Computed values

rev-vdW-DF2 run on Si(110) with every atop Si site capped by one H atom, ordered monolayer of the alkyne C10H18 (Si-H* + R-C≡CH → Si-CH=CHR*, R = octyl), areal density 3.19 nm⁻², 2-molecule supercell (remark: this kind of calculation missed its lab check) finished: monolayer height, measured from the uncoated surface's highest atom to the molecules' highest atom with H omitted = 8.4 angstrom
rev-vdW-DF2 run on bare α-Al2O3(0001), ordered monolayer of the thiol C7H8S (R-SH → RS* + H*, R = benzyl, H* on a surface anion), 5.11 molecules per nm², 2 per cell (remark: this kind of calculation missed its lab check) finished: monolayer height, measured from the uncoated surface's highest atom to the molecules' highest atom with H omitted = 7.8 angstrom